Crystal; Symmetry; System; Method; Remark; Result
InAl2As3; I-4m2; -; DFT (LDA); -; "Voigt–Reuss–Hill shear modulus 36.79 GPa; E_VRH 94.07 GPa; second-order elastic constant C11 128.1 GPa; second-order elastic constant C12 31.37 GPa; second-order elastic constant C13 54.34 GPa"
Al2Cu; P-3m1; -; DFT (LDA); -; "mean density of states in a window of roughly ±0.2 eV centred on E_F 0.244 states/eV per atom; ⟨v_F⟩ 10.18 10⁵ m/s"
ThO2; Fm-3m; +1% biaxial strain in the (001) plane; DFT (r2SCAN); doubtful; hole effective mass (harmonic mean over directions) 1.260 mₑ
orthorhombic BaLaCoO4; Aea2, No. 41; -; PBE+U; -; average volume per atom 14.7 Å^3/atom
TaV3N4; Pmm2; on the lattice of TaNb3N4; DFT (PBEsol); -; "avg. NN distance r_NN 2.199 Å; average V-site bond length (6 nearest neighbors) 2.208 Å"
trigonal W4SSe7; P3m1, No. 156; +2% biaxial strain parallel to (0001); PBE+D3(BJ); -; "lattice parameter a 3.325 Å; length of lattice vector c 25.20 Å; D_calc 9.085 g/cm^3; avg. NN distance r_NN 2.526 Å; shortest S–neighbor distance in the first coordination shell 2.438 Å; longest S–neighbour distance in the first coordination sphere 2.438 Å"
orthorhombic HfZrO4; Pmmn, No. 59; +0.5% uniaxial strain parallel to [100]; DFT (PBE); -; "E(ε) − E(0) 0.157 meV atom⁻¹; uniaxial stress (tension positive) 1.043 GPa"
orthorhombic BaCaRu2O6; Imm2, No. 44; -; HSEsol; -; highest spin moment of any atom 1.133 μ_B
In2PSb; R3m; at 8 GPa; DFT (r2SCAN); -; "lattice parameter a 4.228 Å; length of lattice vector c 20.92 Å; D_calc 5.883 g/cm^3; avg. NN distance r_NN 2.538 Å; average In-site bond length (4 nearest neighbors) 2.603 Å"
trigonal PdPt2; P-3m1, No. 164; fixed PdNi2 cell; PET-OMat-S (machine-learned potential); -; lowest ω_opt(Γ) (< 0 if imaginary) 113.3 cm⁻¹
monoclinic Fe2GaP; P21, No. 4; (001)-plane biaxial strain: +4.5%, cell clamped out of plane; PET-OMat-S (machine-learned potential); -; "E(ε) − E(0) 41.40 meV atom⁻¹; ⟨σ_∥⟩ (tension positive) 10.71 GPa"
tetragonal GeWO5; I4mm, No. 107; P = 20 GPa; DFT (PBEsol); -; average volume per atom 14.1 Å^3/atom